Calculations on Bi2IrVTe6 (P3) with r2SCAN+rVV10 (remark: the magnetic order is undecided) yield a net magnetization of 0.06 μB/atom.

With DFT-r2SCAN, we obtain for CrNb₁₁N₆ (Cm) a K_0 of 256 GPa.

Calculations on NpZrO₄ (I4₁/amd) with DFT-HSE06 yield a V/N of 12.0 Å³ per atom.

With DFT-r2SCAN, we obtain for Cu3Zn2O5 (I4/mmm) (remark: the magnetic order is undecided) a largest site-resolved magnetic moment of 0.55 μB, a magnetization of 0.00 T and an unsigned degree of spin polarisation at E_F of 0.00 %.